| compound | case | functional | remark | result |
|---|---|---|---|---|
| lithium interstitial in amorphous TiN | relaxed from the largest voids, mean over sites | RPBE on r2SCAN geometries | not checked against measurements; a learned potential made the glass; the glass settled further at some sites; an estimate, as the glass settled further at some sites | solution energy (against bulk Li) -0.33 eV |
| Ti(N(CH3)2)4 adsorbed on the Si/Ti-terminated (0001) surface of Ti5Si3 | - | detailed balance with unit sticking on r2SCAN+rVV10//rev-vdW-DF2 | the same calculation in rev-vdW-DF2 missed its lab check on binding energies; run without spin, with rev-vdW-DF2's change with spin added | log10 of the desorption rate constant in s⁻¹ (200 °C) -13.9; log10 of the desorption rate constant in s⁻¹ (300 °C) -7.5; log10 of the desorption rate constant in s⁻¹ (400 °C) -3.0 |
| α-cristobalite SiO2(101) with single silanols (one OH per surface Si) at 4.9 per nm² | reaction O-W(NtBu)2(NMe2)* + OH → O-W(NtBu)2(OH)* + NMe2 (ligand's substitution by a radical; following O-H* + W(NtBu)2(NMe2)2 → O-W(NtBu)2(NMe2)* + HNMe2; the grafted W is bonded to one O of the surface), 1.63 nm² cell | HSE06-D3(BJ)//r2SCAN+rVV10 | not checked against measurements; depends on whether the radical takes a hydrogen bond | transition-state energy (relative to the separated reactants) -1.24 eV; reverse barrier (from the adsorbed products) 0.39 eV |
| gallium arsenide (GaAs) | Cr replacing Ga (Cr_Ga), charge 0, spin 3/2, about C3v symmetry, nucleus: Ga with 4 As at 2.45 to 2.47 Å, 3.99 Å from the atom with the most spin, mean of 6 alike | PBEsol on HSE06 geometries | - | net spin on the atom (in its Voronoi cell) 0.004 electrons |